amorphous HfO2 between Ru(0001) electrodes, Hf atom (bonded to 7 O at 2.01 to 2.30 Å; 5.2 Å into the amorphous HfO2 from the electrode's outer plane) in a stack by LAK ΔSCF on r2SCAN geometries (remark: atoms' shifts narrowly missed their lab check; one small model of the interface; the stack has a lower, rebuilt form; the oxide's binding energies are probably too high) → offset of the solid's Fermi-referenced Hf 4f binding energy from the vacuum-referenced Hf 4f ionization energy of gaseous HfF4 -9.09 eV
lanthanum- and germanium-doped Pca2_1 ZrO2 with the two dopants on 12.5% and 6.25% of the cation sites respectively and 3.12% of the O sites vacant for charge compensation, fully relaxed (zero stress), one Zr26La4Ge2O62 SQS realization, single ferroelectric domain, Voigt axes 1 ∥ long lattice vector and 3 ∥ P counted from fluorite by DFT (PBEsol) (remark: not checked against measurements; the polar phase is strongly distorted; a more distorted form of the stress-free polar phase is lower) → stiffness coefficient C44 54 GPa, stiffness coefficient C55 39 GPa, stiffness coefficient C66 73 GPa
thermal atomic layer deposition of Rh on the (111) face of rhodium from (η5-cyclopentadienyl)bis(η2-ethene)rhodium and then O2, doses: 10 Pa for 2 s then 100 Pa for 10 s, with 5 s purges by a mean-field microkinetic model on RPBE//rev-vdW-DF2 (worse than guessing on published processes) (remark: this model missed its lab check; the model has no sink for the precursor's carbon, so any that stays limits growth; etching; that may be false, as this functional puts deposition too far uphill; the outcome rests on a by-product's vapour pressure, which is very unsure; etching may be this functional's error) → net number of Rh atoms deposited per unit area per cycle at 400 °C -1.5 atoms/nm²
initially clean Al(110) after adsorption of 1.1 Br atoms per nm², A = 0.90 nm² per surface cell by RPBE//r2SCAN+rVV10 (remark: r2SCAN+rVV10 missed its lab check on level shifts) → work function Φ 4.52 eV, Δφ vs. the unmodified surface 0.50 eV